| Compound | Symmetry | Functional | Result |
|---|---|---|---|
| scandium(III) formate | R-3c | r2SCAN+rVV10 | field gradient Vzz (Sc) -1.78 ×10²¹ V/m²; field gradient's asymmetry (Sc) 0.00; quadrupole coupling size (Sc) 9.49 MHz; highest NQR line (Sc) 2.03 MHz; field gradient Vzz (H) 2.58 ×10²¹ V/m²; field gradient's asymmetry (H) 0.05 |
| Co₄Sc₅Si₁₀ | P4/mbm | r2SCAN | field gradient Vzz (Co) 2.36 ×10²¹ V/m²; field gradient's asymmetry (Co) 0.08; quadrupole coupling size (Co) 24.0 MHz; highest NQR line (Co) 5.14 MHz |
| K2NiF4-type Ca2GeO4 | I4/mmm | r2SCAN | field gradient Vzz (Ca) -2.61 ×10²¹ V/m²; field gradient's asymmetry (Ca) 0.00; quadrupole coupling size (Ca) 2.58 MHz; highest NQR line (Ca) 0.553 MHz; field gradient Vzz (Ge) -5.16 ×10²¹ V/m²; field gradient's asymmetry (Ge) 0.00 |
| Cl₆HgPaRb | P-31c | r2SCAN+rVV10 | field gradient Vzz (Rb) 2.00 ×10²¹ V/m²; field gradient's asymmetry (Rb) 0.00; quadrupole coupling size (Rb) 6.44 MHz; highest NQR line (Rb) 3.22 MHz; field gradient Vzz (Pa) 7.07 ×10²¹ V/m²; field gradient's asymmetry (Pa) 0.00 |
| Cs3ThBr7 | Cm | r2SCAN+rVV10 | field gradient Vzz (Th) -6.03 ×10²¹ V/m²; field gradient's asymmetry (Th) 0.58; quadrupole coupling size (Th) 453 MHz; highest NQR line (Th) 129 MHz |
| As₂KSe₄ | P-1 | r2SCAN+rVV10 | field gradient Vzz (K) -1.45 ×10²¹ V/m²; field gradient's asymmetry (K) 0.65; quadrupole coupling size (K) 2.11 MHz; highest NQR line (K) 1.13 MHz |
| F₅LiSe | Cc | r2SCAN | field gradient Vzz (Li) 0.04 ×10²¹ V/m²; field gradient's asymmetry (Li) 0.85; quadrupole coupling size (Li) 0.039 MHz; highest NQR line (Li) 0.022 MHz; field gradient Vzz (Se) -24.7 ×10²¹ V/m²; field gradient's asymmetry (Se) 0.08 |
| BBiY₃ | Pm-3m | r2SCAN+rVV10 | field gradient Vzz (Y) -27.1 ×10²¹ V/m²; field gradient's asymmetry (Y) 0.00; field gradient Vzz (B) 0.00 ×10²¹ V/m²; field gradient Vzz (Bi) 0.00 ×10²¹ V/m² |
| CaNi₃P₂ | C2/m | r2SCAN | field gradient Vzz (Ca) -1.09 ×10²¹ V/m²; field gradient's asymmetry (Ca) 0.15; quadrupole coupling size (Ca) 1.07 MHz; highest NQR line (Ca) 0.229 MHz |
| CoNi | Pnma | r2SCAN | field gradient Vzz (Co) 0.46 ×10²¹ V/m²; field gradient's asymmetry (Co) 0.67; quadrupole coupling size (Co) 4.69 MHz; highest NQR line (Co) 0.957 MHz; field gradient Vzz (Ni) 0.20 ×10²¹ V/m²; field gradient's asymmetry (Ni) 0.39 |
| Al₃FeGe₂Sc₃ | P-62m | r2SCAN | field gradient Vzz (Sc) 1.14 ×10²¹ V/m²; field gradient's asymmetry (Sc) 0.95; quadrupole coupling size (Sc) 6.09 MHz; highest NQR line (Sc) 1.18 MHz; field gradient Vzz (Fe) -1.05 ×10²¹ V/m²; field gradient's asymmetry (Fe) 0.00 |
| C₁₂H₁₀O₂PbS₂ | P2₁/c | r2SCAN+rVV10 | field gradient Vzz (Pb) 15.3 ×10²¹ V/m²; field gradient's asymmetry (Pb) 0.27; field gradient Vzz (O) 14.8 ×10²¹ V/m²; field gradient's asymmetry (O) 0.95; quadrupole coupling size (O) 9.15 MHz; highest NQR line (O) 2.44 MHz |
| Ag₂Fe₂Y₅ | Cmce | r2SCAN | field gradient Vzz (Fe) 2.70 ×10²¹ V/m²; field gradient's asymmetry (Fe) 0.58; field gradient Vzz (Ag) -6.75 ×10²¹ V/m²; field gradient's asymmetry (Ag) 0.81 |
| orthorhombic potassium chlorate(VII) | - | r2SCAN | field gradient Vzz (K) -0.80 ×10²¹ V/m²; field gradient's asymmetry (K) 0.39; quadrupole coupling size (K) 1.17 MHz; highest NQR line (K) 0.601 MHz; field gradient Vzz (Cl) -0.18 ×10²¹ V/m²; field gradient's asymmetry (Cl) 0.72 |
| potassium dimesoperiodate | P6₃/mmc | r2SCAN | field gradient Vzz (I) 11.9 ×10²¹ V/m²; field gradient's asymmetry (I) 0.00; quadrupole coupling size (I) 198 MHz; highest NQR line (I) 59.3 MHz |
| Cu₂MgSi | Cmcm | r2SCAN | field gradient Vzz (Mg) 0.78 ×10²¹ V/m²; field gradient's asymmetry (Mg) 0.83; quadrupole coupling size (Mg) 3.74 MHz; highest NQR line (Mg) 1.02 MHz; field gradient Vzz (Cu) -2.40 ×10²¹ V/m²; field gradient's asymmetry (Cu) 0.30 |
| CRh₂RuY | P4/mmm | r2SCAN | field gradient Vzz (Y) 1.05 ×10²¹ V/m²; field gradient's asymmetry (Y) 0.00; field gradient Vzz (Ru) -3.68 ×10²¹ V/m²; field gradient's asymmetry (Ru) 0.00; quadrupole coupling size (Ru) 40.9 MHz; highest NQR line (Ru) 12.3 MHz |
| CrIr₄V₃ | Cmmm | r2SCAN | field gradient Vzz (Cr) -1.63 ×10²¹ V/m²; field gradient's asymmetry (Cr) 0.93; quadrupole coupling size (Cr) 5.91 MHz; highest NQR line (Cr) 3.36 MHz |
| Ag₃Ga₂Zn | Pmmn | r2SCAN | field gradient Vzz (Zn) -3.09 ×10²¹ V/m²; field gradient's asymmetry (Zn) 0.14; quadrupole coupling size (Zn) 9.12 MHz; highest NQR line (Zn) 2.72 MHz; field gradient Vzz (Ga) -4.24 ×10²¹ V/m²; field gradient's asymmetry (Ga) 0.34 |
| CInNiRh₂ | P4/mmm | r2SCAN | field gradient Vzz (In) -5.55 ×10²¹ V/m²; field gradient's asymmetry (In) 0.00; quadrupole coupling size (In) 104 MHz; highest NQR line (In) 17.3 MHz; field gradient Vzz (C) 0.17 ×10²¹ V/m²; field gradient's asymmetry (C) 0.00 |
| BiF5 | C2/c | r2SCAN+rVV10 | field gradient Vzz (Bi) 66.5 ×10²¹ V/m²; field gradient's asymmetry (Bi) 0.03; quadrupole coupling size (Bi) 679 MHz; highest NQR line (Bi) 113 MHz |
| Sc2TiNi2 | P4/mbm | r2SCAN | field gradient Vzz (Sc) -2.59 ×10²¹ V/m²; field gradient's asymmetry (Sc) 0.80; quadrupole coupling size (Sc) 13.8 MHz; highest NQR line (Sc) 2.75 MHz; field gradient Vzz (Ti) 3.20 ×10²¹ V/m²; field gradient's asymmetry (Ti) 0.00 |
| AgNbZn₂ | P4/mmm | r2SCAN | field gradient Vzz (Nb) 6.35 ×10²¹ V/m²; field gradient's asymmetry (Nb) 0.00; quadrupole coupling size (Nb) 49.1 MHz; highest NQR line (Nb) 8.19 MHz; field gradient Vzz (Ag) 2.95 ×10²¹ V/m²; field gradient's asymmetry (Ag) 0.00 |
| Nb2NiZn | P4/mmm | r2SCAN | field gradient Vzz (Nb) 1.21 ×10²¹ V/m²; field gradient's asymmetry (Nb) 0.00; quadrupole coupling size (Nb) 9.38 MHz; highest NQR line (Nb) 1.56 MHz; field gradient Vzz (Ni) -2.10 ×10²¹ V/m²; field gradient's asymmetry (Ni) 0.00 |
| EuGe₃Rh | I4mm | r2SCAN | field gradient Vzz (Eu) 2.23 ×10²¹ V/m²; field gradient's asymmetry (Eu) 0.03; quadrupole coupling size (Eu) 48.6 MHz; highest NQR line (Eu) 14.6 MHz; field gradient Vzz (Rh) -1.83 ×10²¹ V/m²; field gradient's asymmetry (Rh) 0.03 |
| FePd₂Zr₆ | P-62m | r2SCAN | field gradient Vzz (Fe) 4.76 ×10²¹ V/m²; field gradient's asymmetry (Fe) 0.00; field gradient Vzz (Pd) 6.81 ×10²¹ V/m²; field gradient's asymmetry (Pd) 0.00; quadrupole coupling size (Pd) 109 MHz; highest NQR line (Pd) 32.6 MHz |
| AgInSr | Imm2 | r2SCAN | field gradient Vzz (Ag) 9.17 ×10²¹ V/m²; field gradient's asymmetry (Ag) 0.34; field gradient Vzz (In) 3.20 ×10²¹ V/m²; field gradient's asymmetry (In) 0.41; quadrupole coupling size (In) 59.7 MHz; highest NQR line (In) 9.81 MHz |
| KLuW2O8 | C2/c | r2SCAN | field gradient Vzz (K) 0.61 ×10²¹ V/m²; field gradient's asymmetry (K) 0.19; quadrupole coupling size (K) 0.892 MHz; highest NQR line (K) 0.449 MHz; field gradient Vzz (Lu) 17.3 ×10²¹ V/m²; field gradient's asymmetry (Lu) 0.03 |
| KTa₂Te₄ | C2/m | r2SCAN+rVV10 | field gradient Vzz (K) -2.36 ×10²¹ V/m²; field gradient's asymmetry (K) 0.12; quadrupole coupling size (K) 3.45 MHz; highest NQR line (K) 1.73 MHz; field gradient Vzz (Ta) 12.6 ×10²¹ V/m²; field gradient's asymmetry (Ta) 0.72 |
| Al₂CaLa₃ | Pmc2₁ | r2SCAN | field gradient Vzz (Ca) 0.53 ×10²¹ V/m²; field gradient's asymmetry (Ca) 0.15; quadrupole coupling size (Ca) 0.520 MHz; highest NQR line (Ca) 0.111 MHz |
| AuRb₅Sb₂ | R-3m | r2SCAN+rVV10 | field gradient Vzz (Sb) 11.6 ×10²¹ V/m²; field gradient's asymmetry (Sb) 0.00; quadrupole coupling size (Sb) 152 MHz; highest NQR line (Sb) 45.7 MHz |
| InPdZn₂ | Cmcm | r2SCAN | field gradient Vzz (Pd) 2.71 ×10²¹ V/m²; field gradient's asymmetry (Pd) 0.14; quadrupole coupling size (Pd) 43.3 MHz; highest NQR line (Pd) 12.9 MHz; field gradient Vzz (Zn) -3.05 ×10²¹ V/m²; field gradient's asymmetry (Zn) 0.08 |